Calculated properties

vdW-DF3-opt1 predicts that the (110) surface of Ti3MoRh2 (P4/mmm) (4.4 Å film) (remark: doubtful) has a density of states within about 0.2 eV of the Fermi energy of 1.195 states/eV per atom.